Calculated properties

Within harmonic transition-state theory on RPBE//rev-vdW-DF2, the reaction Ni(tmeda)Cl2* → Ni(CH3N(CH2)CH2CH2N(CH3)CH3)Cl2* + H* on Al/Ni-terminated NiAl(110) precovered with 11.0 H per nm² (1.64 nm² cell, tmeda: tetramethylethylenediamine) (remark: may be too fast, as any rise to the separated fragments isn't counted; may be bound too weakly, as this method favours another spin) is found to have a 200 °C forward rate constant, log10(k/s⁻¹) of -7.9, a 300 °C forward rate constant, log10(k/s⁻¹) of -4.4 and a 400 °C forward rate constant, log10(k/s⁻¹) of -2.0. Within r²SCAN+rVV10, polar orthorhombic (Pca21) Hf<sub>0.5</sub>Zr<sub>0.5</sub>O<sub>2</sub> with Y on 12.5% of the cation sites and compensating vacancies on 3.12% of the O sites (lattice-matched to the polar phase's (001) plane under -2% biaxial strain, own minimum-energy orientation, cation disorder from a single Hf<sub>14</sub>Zr<sub>14</sub>Y<sub>4</sub>O<sub>62</sub> SQS) is found to have an effective coordination number of O of 3.4 and a mean bond length of oxygen atoms of 2.138 Å. InP (F-43m) at 6.25% Sn occupancy of the P site (1.2×10²¹ Sn atoms per cm³) (periodic impurity array (q = 0), undoped r2SCAN+rVV10 latt. params., w/o SOC) was studied in HSE06 on r²SCAN geometries (remark: not checked against measurements; its carriers are neither clearly free nor bound; the valence band edge is ill-defined), where its energy of the lowest VBM-derived level in the doped crystal relative to the undoped VBM equals -0.527 eV, its spectral weight (SW) of the lowest of the levels split from the top of the valence band equals 28 %, its dopant-induced energy shift of the second-lowest-lying state split from the valence-band edge equals 0.458 eV and its spectral weight of the second-lowest sublevel of the split valence band edge equals 69 %. Within r²SCAN+rVV10//rev-vdW-DF2, AlH2(acac) adsorbed on Al/Cu-terminated θ-CuAl2(101) (acac: acetylacetonate) (remark: the same calculation in rev-vdW-DF2 missed its lab check on binding energies) is found to have a free energy of adsorption with harmonic vibrational contributions at 200 °C and 10 Pa of -0.34 eV, a free energy of adsorption with harmonic vibrational contributions at 300 °C and 10 Pa of -0.02 eV and a free energy of adsorption with harmonic vibrational contributions at 400 °C and 10 Pa of 0.29 eV.